When CH₃OH on Ru(101̄5) with preadsorbed ethylbenzene (1.8 molecules/nm²) (1.69 nm² cell, PhEt: ethylbenzene) is calculated with optB88-vdW//rev-vdW-DF2 (remark: the same calculation in rev-vdW-DF2 missed its lab check on clean surfaces), the adsorption energy E_ads (negative = bound) is -0.71 eV.
We ran r2SCAN+rVV10 on BF₃ precursor or reactant on a fluorinated α-Al₂O₃(0001) surface with 15.3 bridging fluorine atoms per nm² (adsorbed as the whole molecule, 0.73 per square nanometre) (remark: not checked against measurements) and found that its adsorption energy (negative if bound) is -0.26 eV.
We ran rev-vdW-DF2//r2SCAN+rVV10 on Si(100)-(2×1) with one H on each dimer atom and adsorbed B₂H₆ (adsorbed as the whole molecule, 0.85 per square nanometre) (remark: not checked against measurements) and found that its adsorption energy (negative if bound) is -0.20 eV.
We ran r2SCAN+rVV10 on OH adsorbed on amorphous SiO2 with 4.1 OH per nm² (coverage 0.69 per nm², intact) (remark: this method missed its lab check; distant slab atoms move, so it may depend on the cell's size; one small patch, and a learned potential made the glass; the surface is metastable, as it has a lower form; a bond of the surface opens) and found that its adsorption energy (negative if bound) is -0.88 eV.
We ran r2SCAN+rVV10 on WCl₆ adsorbed on the amorphous HfO₂ surface carrying 6.7 OH per square nanometre (adsorbed as the whole molecule, 0.84 per square nanometre) (remark: not checked against measurements; one small patch, and a learned potential made the glass; at best metastable, as a reacted form is lower in r2SCAN+rVV10; a bond of the surface opens) and found that its adsorption energy (negative if bound) is -1.36 eV.
When BH₃* on Mo(321) is calculated with RPBE//rev-vdW-DF2 (remark: the same calculation in rev-vdW-DF2 missed its lab check), the adsorption energy E_ads (negative = bound) is -2.29 eV.
When CoCp2 adsorbed on bare amorphous InGaZnO4 (adsorbed as the whole molecule, 0.86 per square nanometre) is calculated with RPBE-D3//r2SCAN+rVV10 (remark: not checked against measurements; the gap nearly closes, so it's sensitive to the cell and method; one small patch, and a learned potential made the glass), the adsorption energy (negative if bound) is -1.46 eV.
When CH₃CHCHC(CH₃)O on Co/Si-terminated CoSi₂(110) is calculated with rev-vdW-DF2 (remark: this method missed its lab check), the adsorption energy E_ads (negative = bound) is -2.16 eV and the energy of formation from CH₄(g), H₂O(g) and H₂(g) is 3.24 eV.